First-principles data

Compound	Symmetry	Case	Method	Volume [Å3/atom]
orthorhombic Co2Ni3Si10	Immm, no. 71	+2% biaxial strain in the (001) plane	PET-OMat-S (machine-learned potential)	13.3